Simulation summary

triclinic bismuth orthoniobate (BiNbO<sub>4</sub>) (P-1), O<sub>i</sub> defect; r²SCAN with HSE06 band edges (remark: further charges may be stable); transition level ε(0/-2) measured from the VBM: 1.25 eV; transition level ε(0/-2) measured down from the CBM: 2.60 eV
triclinic dipotassium sodium citrate (C<sub>6</sub>H<sub>5</sub>K<sub>2</sub>NaO<sub>7</sub>) (P-1), (010) surface plane, K termination above 2 O; r²SCAN+rVV10; offset of occupied surface levels above the VB edge: 0.10 eV; half the trace of the surface stress tensor (tensile positive): 0.0 N/m
Si (Fd-3m), Ni migration by the interstitial mechanism, diamond-cubic, charge 0; DFT-r2SCAN; migration barrier for 3D diffusion: 0.12 eV
orthorhombic TiRu<sub>3</sub>O<sub>8</sub>(010) slab (Immm), O termination above O and TiRu<sub>3</sub>O<sub>4</sub>; DFT-r2SCAN; electron work function: 5.96 eV
monoclinic Ag<sub>2</sub>B<sub>2</sub>SeS<sub>3</sub>(001) slab (C2), Ag termination above Se and, on the other side, S termination above B; DFT-r2SCAN; avg. surface energy γ<sub>s</sub>: 0.30 J/m2; lowest empty surface level below the bottom of the conduction band: 0.58 eV; mean tensile surface stress τ (in-plane average): 0.9 N/m
orthorhombic VNiP(110) slab (Pnma), P termination above Ni; DFT-r2SCAN; surface energy: 2.02 J/m2
emplectite (BiCuS<sub>2</sub>), Ni<sub>Cu</sub> defect; r²SCAN+rVV10 with HSE06 band edges; zero-phonon transition energy for electron capture by the q = +1 defect: 0.67 eV; Franck–Condon shift for electron capture at charge +1: 0.13 eV; mean energy of the phonons coupled to electron capture by a center of charge +1: 20 meV; lower bound on the electron–phonon coupling strength (Huang–Rhys S) for electron capture at defect charge +1: 6.6; classical electron capture barrier for charge state +1: 0.54 eV; PL band maximum ħω_max for radiative capture of a CBM electron in charge state +1: 0.54 eV
tetragonal CaCu<sub>2</sub>O<sub>4</sub> (I4<sub>1</sub>/a), Ca<sub>Cu</sub> defect; DFT-HSE06; transition level ε(0/-1) measured from the VBM: 1.02 eV; transition level ε(0/-1) measured down from the CBM: 1.25 eV
orthorhombic BeB<sub>2</sub>C<sub>2</sub>(231) slab (Pmmn), BeB<sub>4</sub> termination above BeC<sub>4</sub> and BeB<sub>4</sub>, from the bulk band edges; DFT-r2SCAN; VBM depth below vacuum: 4.86 eV
orthorhombic NdRhSi<sub>2</sub>(010) slab (Cmcm), Si termination above Nd; DFT-r2SCAN; electron work function: 4.56 eV
cubic TaPtAl(100) slab (F-43m), Pt termination above TaAl, from the bulk band edges; DFT-r2SCAN; VBM depth below vacuum: 5.37 eV
tetragonal ZnGa<sub>2</sub>SiAs<sub>4</sub> (I-42m), H<sub>i</sub> defect, in the growth environment that most promotes this defect; r²SCAN with HSE06 band edges; formation energy in the +1 charge state with the Fermi level at the valence band maximum: 1.18 eV; formation energy in the -1 charge state with the Fermi level at the valence band maximum: 2.68 eV
D019 Ti<sub>3</sub>In(10-10) slab (P6<sub>3</sub>/mmc), TiIn termination above 2 Ti; DFT-r2SCAN; Ti surface-atom displacement along the outward normal, referenced to the slab center: -0.05 Å; In surface-atom displacement along the outward normal, referenced to the slab center: 0.06 Å
epsilon-diiron trioxide(010) slab, O termination above half a layer of O and Fe; r²SCAN+U; offset of occupied surface levels above the VB edge: 0.42 eV; lowest empty surface level below the bottom of the conduction band: 0.24 eV; half the trace of the surface stress tensor (tensile positive): 0.9 N/m
tetragonal YScN<sub>2</sub>(001) slab (P4/mmm), YN termination above ScN, from the bulk band edges; DFT-HSE06; VBM depth below vacuum: 2.97 eV
orthorhombic rubidium calcium tribromide (RbCaBr<sub>3</sub>) (Pnma), (001) surface plane, 2 Br termination above Br; r²SCAN+rVV10; offset of occupied surface levels above the VB edge: 0.37 eV; half the trace of the surface stress tensor (tensile positive): 0.1 N/m